Calculated properties

Task: estimate the DLPNO-CCSD(T)/CBS//B3LYP-D4 plus ωB97M-V/SMD solvation result for the aqueous SiF3-OSi(OH)3 + OH⁻ reaction (Si–O cleavage, SiO2 cluster model) (2 additional explicit water molecules, 1 M etchant, associative mechanism) (remark: this method missed its lab check).
Answer: Gibbs energy barrier at 25 °C (largest rise from the reactants or any minimum reached first) 86.6 kJ/mol and log10 of the Eyring rate per bond in s⁻¹ (25 °C, 1 mol/L of etchant) -2.4

Q: What does r2SCAN-D4/SMD//B3LYP-D4 give for acidic Hf–O hydrolysis (cluster: Hf(OH)3-OHf(OH)3, model for: HfO2, etchant: aq. H3O⁺) (4 additional explicit water molecules, 1 M etchant, hydrolysis) (remark: this method missed its lab check; the metal has fewer neighbors than in many solids, so may react far more easily than its film; the metal may hold too few waters; ωB97M-V's barriers on metals are below measured ones; forms with a further bridge, which can be much lower, were left out)?
A: The Gibbs energy barrier at 25 °C (largest rise from the reactants or any minimum reached first) is 53.1 kJ/mol and the log10 of the Eyring rate per bond in s⁻¹ (25 °C, 1 mol/L of etchant) is 3.5.

Task: estimate the PBE0-D3(BJ)/SMD//B3LYP-D4 result for Zr–N bond breaking by OH⁻(aq) in the ZrF3-NHZr(OH)3 cluster model of an oxidized Zr nitride surface (3 additional explicit water molecules, 1 M etchant, hydrolysis) (remark: this method missed its lab check; the metal has fewer neighbors than in many solids, so may react far more easily than its film; the metal may hold too few waters; ωB97M-V's barriers on metals are below measured ones; forms with a further bridge, which can be much lower, were left out).
Answer: Gibbs energy barrier at 25 °C (largest rise from the reactants or any minimum reached first) 67.7 kJ/mol and log10 of the Eyring rate per bond in s⁻¹ (25 °C, 1 mol/L of etchant) 0.9

Q: What does ωB97M-V/C-PCM//B3LYP-D4 give for the aqueous reaction Si(NH2)F2-N(SiH3)2 + HF + H3PO4 (Si–N cleavage, silicon nitride cluster model) (associative mechanism, 3 additional explicit waters, preformed etchant complex at 1 mol/L) (remark: this method missed its lab check; another of the molecules may react from a side branch more easily; rough, as its top isn't a saddle; ωB97M-V's Si-N barriers are far below those from measured etch rates)?
A: The Gibbs energy barrier at 25 °C (largest rise from the reactants or any minimum reached first) is 34.6 kJ/mol and the log10 of the Eyring rate per bond in s⁻¹ (25 °C, 1 mol/L of preassociated etchant) is 6.7.

Task: estimate the ωB97M-V/C-PCM//B3LYP-D4 result for the rupture of the Si–N linkage of Si(NH2)(OH)2-N(SiH3)2, a molecular model of silicon nitride, by F⁻ together with NH4⁺ in aqueous medium (microsolvated by 3 additional H2O, c(preassociated etchant) = 1 mol/L, competing associative path, not the lowest path found) (remark: this method missed its lab check; ωB97M-V's Si-N barriers are far below those from measured etch rates).
Answer: Gibbs energy barrier at 25 °C (largest rise from the reactants or any minimum reached first) 61.7 kJ/mol

Task: estimate the ωB97M-V/SMD//B3LYP-D4 result for wet etching of the Si-B bond of SiF3-BH3⁻ by OH⁻ (cluster model of B-doped silicon) (3 additional explicit water molecules, 1 M etchant, associative mechanism) (remark: this method missed its lab check; continuum solvation is poor at so high a charge).
Answer: Gibbs energy barrier at 25 °C (largest rise from the reactants or any minimum reached first) 114.9 kJ/mol, log10 of the Eyring rate per bond in s⁻¹ (25 °C, 1 mol/L of etchant) -7.3 and log10 of the second-order Eyring rate constant per bond in L mol⁻¹ s⁻¹ (25 °C, dilute limit) -7.3

Task: estimate the ωB97M-V/SMD//B3LYP-D4 result for H2F3⁻-mediated Si–N bond breaking in the Si(NHSiH3)(NH2)2-NH2 cluster model of silicon nitride in water (3 additional explicit water molecules, 1 M etchant, associative mechanism) (remark: this method missed its lab check; ωB97M-V's Si-N barriers are far below those from measured etch rates).
Answer: Gibbs energy barrier at 25 °C (largest rise from the reactants or any minimum reached first) 23.2 kJ/mol and log10 of the Eyring rate per bond in s⁻¹ (25 °C, 1 mol/L of etchant) 8.7

Q: What does PBE0-D3(BJ)/SMD//B3LYP-D4 give for the Al-N bond-breaking step in wet etching of AlN (modeled by the Al(OH)2(H2O)-NH2 cluster) by liquid water (hydrolysis pathway, in pure water, 3 extra water molecules treated explicitly) (remark: this method missed its lab check; the metal has fewer neighbors than in many solids, so may react far more easily than its film; the metal may hold too few waters; ωB97M-V's barriers on metals are below measured ones)?
A: The Gibbs energy barrier at 25 °C (largest rise from the reactants or any minimum reached first) is 31.9 kJ/mol and the log10 of the Eyring rate per bond in s⁻¹ (25 °C, in pure water) is 7.2.

Task: estimate the ωB97M-V/SMD//B3LYP-D4 result for the aqueous cleavage of the Ti-O bond of Ti(OH)2F-OTi(OH)3 (a cluster model of TiO2) by OH⁻ (3 further explicit waters, etchant at 1 mol/L, hydrolysis) (remark: this method missed its lab check; the metal has fewer neighbors than in many solids, so may react far more easily than its film; the metal may hold too few waters; ωB97M-V's barriers on metals are below measured ones; forms with a further bridge, which can be much lower, were left out).
Answer: Gibbs energy barrier at 25 °C (largest rise from the reactants or any minimum reached first) 35.9 kJ/mol and log10 of the Eyring rate per bond in s⁻¹ (25 °C, 1 mol/L of etchant) 6.5

Task: estimate the DLPNO-CCSD(T)/CBS//B3LYP-D4 plus ωB97M-V/SMD solvation result for Si–H bond cleavage in SiH2(OH)-H by H2O in aqueous solution (alt. to lowest path found, direct mechanism with no adduct intermediate, pure H₂O, 3 additional explicit H₂O) (remark: this method missed its lab check).
Answer: Gibbs energy barrier at 25 °C (largest rise from the reactants or any minimum reached first) 121.0 kJ/mol

Q: What does LC-ωPBE-D3(BJ)/SMD//B3LYP-D4 give for the oxidation of SiF3-H at its Si-H bond by HCl-containing aqueous H2O2 (3 extra explicit H2O, preassociated etchant at 1 mol/L, multistep oxidation) (remark: this method missed its lab check)?
A: The Gibbs energy barrier at 25 °C (largest rise from the reactants or any minimum reached first) is 111.5 kJ/mol and the log10 of the Eyring rate per bond in s⁻¹ (25 °C, 1 mol/L of preassociated etchant) is -6.7.

Task: estimate the r2SCAN-D4/SMD//B3LYP-D4 result for HF2⁻-mediated Si–O bond scission in aqueous SiF3-OGa(OH)2(H2O) (a molecular model of gallium silicate) (microsolvated by 3 extra waters, 1 mol/L etchant, associative route, not the most favorable path found) (remark: this method missed its lab check; the metal has fewer neighbors than in many solids, so may react far more easily than its film; the metal may hold too few waters; forms with a further bridge, which can be much lower, were left out).
Answer: Gibbs energy barrier at 25 °C (largest rise from the reactants or any minimum reached first) 45.3 kJ/mol

Q: What does LC-ωPBE-D3(BJ)/SMD//B3LYP-D4 give for the Si–N bond-breaking reaction of Si(NH2)2(OH)-NHSiH3 (a cluster representing silicon nitride) with HF and acetic acid in water (associative mechanism, 3 additional explicit waters, preformed etchant complex at 1 mol/L) (remark: this method missed its lab check; probably overstates the barrier, as another protonated group would leave first; ωB97M-V's Si-N barriers are far below those from measured etch rates)?
A: The Gibbs energy barrier at 25 °C (largest rise from the reactants or any minimum reached first) is 23.6 kJ/mol and the log10 of the Eyring rate per bond in s⁻¹ (25 °C, 1 mol/L of preassociated etchant) is 8.7.

Q: What does r2SCAN-D4/SMD//B3LYP-D4 give for the reaction in which H3PO4 cleaves the B–O bond of the borosilicate glass model fragment B(OH)2-OSi(OH)3 in an aqueous medium (4 additional explicit water molecules, 1 M etchant, associative mechanism) (remark: this method missed its lab check)?
A: The Gibbs energy barrier at 25 °C (largest rise from the reactants or any minimum reached first) is 46.8 kJ/mol and the log10 of the Eyring rate per bond in s⁻¹ (25 °C, 1 mol/L of etchant) is 4.6.

Q: What does ωB97M-V/C-PCM//B3LYP-D4 give for the aqueous cleavage of the Si-H bond of Si(SiH3)2(OH)-H (a cluster model of silicon) by water (helped by NH3) (3 further explicit waters, etchant at 1 mol/L, associative path) (remark: this method missed its lab check; rough, as its top isn't a saddle)?
A: The Gibbs energy barrier at 25 °C (largest rise from the reactants or any minimum reached first) is 79.4 kJ/mol and the log10 of the Eyring rate per bond in s⁻¹ (25 °C, 1 mol/L of etchant) is -1.1.

Task: estimate the r2SCAN-D4/SMD//B3LYP-D4 result for the aqueous cleavage of the Hf-O bond of Hf(OH)3-OY(OH)2(H2O) (a cluster model of doped or mixed HfO2) by HF2⁻ (3 further explicit waters, etchant at 1 mol/L, a path on which the metal first binds the new group) (remark: this method missed its lab check; the metal has fewer neighbors than in many solids, so may react far more easily than its film; the metal may hold too few waters; ωB97M-V's barriers on metals are below measured ones; forms with a further bridge, which can be much lower, were left out).
Answer: Gibbs energy barrier at 25 °C (largest rise from the reactants or any minimum reached first) 64.5 kJ/mol and log10 of the Eyring rate per bond in s⁻¹ (25 °C, 1 mol/L of etchant) 1.5

Task: estimate the ωB97M-V/C-PCM//B3LYP-D4 result for the aqueous cleavage of the Si-O bond of Si(OH)3-OGe(OH)3 (a cluster model of SiGe's oxide) by HF with H3PO4 (microsolvated by 3 additional H2O, c(preassociated etchant) = 1 mol/L, competing associative path, not the lowest path found) (remark: this method missed its lab check).
Answer: Gibbs energy barrier at 25 °C (largest rise from the reactants or any minimum reached first) 82.4 kJ/mol

Task: estimate the PBE0-D3(BJ)/SMD//B3LYP-D4 result for Ge–H bond oxidation in GeH(GeH3)(OH)-H (germanium cluster model) by aqueous H2O2 (3 additional explicit water molecules, 1 M etchant, single-step oxidation, alternative to the lowest pathway found) (remark: this method missed its lab check; ωB97M-V's barriers for Ge and SiGe are far above those from measured etch rates).
Answer: Gibbs energy barrier at 25 °C (largest rise from the reactants or any minimum reached first) 123.4 kJ/mol

Q: What does ωB97M-V/SMD//B3LYP-D4 give for the aqueous oxidation of the Si-H bond of Si(OSiH3)(SiH3)2-H (a cluster model of silicon's native oxide) by H2SO5 (3 additional explicit water molecules, 1 M preassociated etchant, single-step oxidation) (remark: this method missed its lab check)?
A: The Gibbs energy barrier at 25 °C (largest rise from the reactants or any minimum reached first) is 134.1 kJ/mol and the log10 of the Eyring rate per bond in s⁻¹ (25 °C, 1 mol/L of preassociated etchant) is -10.7.

Task: estimate the ωB97M-V/C-PCM//B3LYP-D4 result for the breaking of the Ti-O bond in a cluster model of TiO2, Ti(OH)F2-OTi(OH)3, by aqueous H2O2 along a pathway that preserves the latter's O-O bond (plus 3 explicit H2O, etchant conc. 1 M, route beginning with attachment of the incoming group to the metal) (remark: this method missed its lab check; the metal has fewer neighbors than in many solids, so may react far more easily than its film; the metal may hold too few waters; ωB97M-V's barriers on metals are below measured ones; forms with a further bridge, which can be much lower, were left out).
Answer: Gibbs energy barrier at 25 °C (largest rise from the reactants or any minimum reached first) 41.9 kJ/mol and log10 of the Eyring rate per bond in s⁻¹ (25 °C, 1 mol/L of etchant) 5.5

Task: estimate the ωB97M-V/SMD//B3LYP-D4 result for acidic In–P hydrolysis (cluster: InCl2(H2O)-PH2, model for: InP, etchant: aq. H3O⁺) (3 additional explicit water molecules, 1 M etchant, hydrolysis) (remark: this method missed its lab check; the metal has fewer neighbors than in many solids, so may react far more easily than its film; the metal may hold too few waters; ωB97M-V's barriers on metals are below measured ones).
Answer: Gibbs energy barrier at 25 °C (largest rise from the reactants or any minimum reached first) 67.0 kJ/mol and log10 of the Eyring rate per bond in s⁻¹ (25 °C, 1 mol/L of etchant) 1.1

Q: What does r2SCAN-D4/SMD//B3LYP-D4 give for the aqueous cleavage of the Si-Ge bond of Si(GeH3)(OH)2-GeH3 (a cluster model of SiGe) by HF2⁻ (1 further explicit water, etchant at 1 mol/L, associative path) (remark: this method missed its lab check; with so few waters the barrier may be far off; ωB97M-V's barriers for Ge and SiGe are far above those from measured etch rates)?
A: The Gibbs energy barrier at 25 °C (largest rise from the reactants or any minimum reached first) is 44.2 kJ/mol and the log10 of the Eyring rate per bond in s⁻¹ (25 °C, 1 mol/L of etchant) is 5.1.

Task: estimate the r2SCAN-D4/SMD//B3LYP-D4 result for the aqueous oxidation of the Si-H bond of Si(OH)-H on an edge of a ten-atom cage cut from silicon and capped with H, as on a (100) face (a cluster model of silicon) by ClO⁻ (extra explicit H2O: 3, etchant: 1 mol/L, reaction type: multistep oxidation) (remark: this method missed its lab check; only the oxidant's O transfer was searched, and its Cl transfer may be much faster).
Answer: Gibbs energy barrier at 25 °C (largest rise from the reactants or any minimum reached first) 30.9 kJ/mol and log10 of the Eyring rate per bond in s⁻¹ (25 °C, 1 mol/L of etchant) 7.4

Task: estimate the ωB97M-V/SMD//B3LYP-D4 result for the aqueous oxidation of the Si-Si bond of Si(SiH3)F2-SiH3 (a cluster model of silicon) by HO2⁻ (1 further explicit water, etchant at 1 mol/L, multistep oxidation) (remark: this method missed its lab check; with so few waters the barrier may be far off).
Answer: Gibbs energy barrier at 25 °C (largest rise from the reactants or any minimum reached first) 27.3 kJ/mol and log10 of the Eyring rate per bond in s⁻¹ (25 °C, 1 mol/L of etchant) 8.0

Q: What does PBE0-D3(BJ)/SMD//B3LYP-D4 give for bond-breaking attack by aqueous HF, with H3O⁺ present, on the Zr–O bond of the Zr-silicate model cluster ZrF3–OSi(OH)3 (3 additional explicit water molecules, 1 M pre-associated etchant, alternative to the lowest pathway found, incoming group binds to the metal first) (remark: this method missed its lab check; the metal has fewer neighbors than in many solids, so may react far more easily than its film; the metal may hold too few waters; ωB97M-V's barriers on metals are below measured ones; forms with a further bridge, which can be much lower, were left out)?
A: The Gibbs energy barrier at 25 °C (largest rise from the reactants or any minimum reached first) is 38.9 kJ/mol.

Task: estimate the ωB97M-V/C-PCM//B3LYP-D4 result for the aqueous cleavage of the Si-P bond of SiF3-PH2 (a cluster model of phosphorus-doped silicon) by water (3 further explicit waters, in pure water, associative path) (remark: this method missed its lab check).
Answer: Gibbs energy barrier at 25 °C (largest rise from the reactants or any minimum reached first) 51.5 kJ/mol and log10 of the Eyring rate per bond in s⁻¹ (25 °C, in pure water) 3.8

Task: estimate the ωB97M-V/C-PCM//B3LYP-D4 result for the aqueous cleavage of the Ga-N bond of [Ga(OH)3-NH2]⁻ (a cluster model of GaN in an alkali) by F⁻ (plus 3 explicit H2O, etchant conc. 1 M, route beginning with attachment of the incoming group to the metal) (remark: this method missed its lab check; continuum solvation is poor at so high a charge; the metal has fewer neighbors than in many solids, so may react far more easily than its film; the metal may hold too few waters; ωB97M-V's barriers on metals are below measured ones).
Answer: Gibbs energy barrier at 25 °C (largest rise from the reactants or any minimum reached first) 57.1 kJ/mol and log10 of the Eyring rate per bond in s⁻¹ (25 °C, 1 mol/L of etchant) 2.8

Task: estimate the PBE0-D3(BJ)/SMD//B3LYP-D4 result for the aqueous cleavage of the Hf-O bond of Hf(OSiH3)2(OH)-OSiH3 (a cluster model of a silicate of Hf) by acid hydrolysis with H3O⁺ (3 further explicit waters, etchant at 1 mol/L, hydrolysis) (remark: this method missed its lab check; the metal has fewer neighbors than in many solids, so may react far more easily than its film; the metal may hold too few waters; ωB97M-V's barriers on metals are below measured ones; forms with a further bridge, which can be much lower, were left out).
Answer: Gibbs energy barrier at 25 °C (largest rise from the reactants or any minimum reached first) 64.6 kJ/mol and log10 of the Eyring rate per bond in s⁻¹ (25 °C, 1 mol/L of etchant) 1.5

Q: What does ωB97M-V/SMD//B3LYP-D4 give for the aqueous cleavage of the Si-O bond of Si(OH)3-OAl(OH)2(H2O) (a cluster model of a silicate of Al) by HF (3 further explicit waters, etchant at 1 mol/L, associative path) (remark: this method missed its lab check; the metal has fewer neighbors than in many solids, so may react far more easily than its film; the metal may hold too few waters; forms with a further bridge, which can be much lower, were left out)?
A: The Gibbs energy barrier at 25 °C (largest rise from the reactants or any minimum reached first) is 44.0 kJ/mol and the log10 of the Eyring rate per bond in s⁻¹ (25 °C, 1 mol/L of etchant) is 5.1.

Q: What does ωB97M-V/C-PCM//B3LYP-D4 give for the reaction of the F⁻ anion with the silicon nitride model compound SiF3-NHSi(OH)3 to break the Si–N bond under aqueous conditions (3 additional explicit water molecules, 1 M etchant, associative mechanism) (remark: this method missed its lab check; ωB97M-V's Si-N barriers are far below those from measured etch rates)?
A: The Gibbs energy barrier at 25 °C (largest rise from the reactants or any minimum reached first) is 49.4 kJ/mol and the log10 of the Eyring rate per bond in s⁻¹ (25 °C, 1 mol/L of etchant) is 4.1.

Q: What does r2SCAN-D4/SMD//B3LYP-D4 give for the aqueous oxidation of the Si-Ge bond of Si(GeH3)(OH)2-GeH3 (a cluster model of SiGe) by HO2⁻ (no further explicit waters, etchant at 1 mol/L, multistep oxidation) (remark: this method missed its lab check; with so few waters the barrier may be far off; ωB97M-V's barriers for Ge and SiGe are far above those from measured etch rates)?
A: The Gibbs energy barrier at 25 °C (largest rise from the reactants or any minimum reached first) is 36.7 kJ/mol and the log10 of the Eyring rate per bond in s⁻¹ (25 °C, 1 mol/L of etchant) is 6.4.

Task: estimate the DLPNO-CCSD(T)/CBS//B3LYP-D4 plus ωB97M-V/SMD solvation result for Si–O bond cleavage in Si(OSiH3)F2-OSiH3 (a cluster model of SiO2) by H3PO4 in aqueous solution (no further explicit waters, etchant at 1 mol/L, an alternative to the lowest path found, associative path) (remark: this method missed its lab check).
Answer: Gibbs energy barrier at 25 °C (largest rise from the reactants or any minimum reached first) 72.4 kJ/mol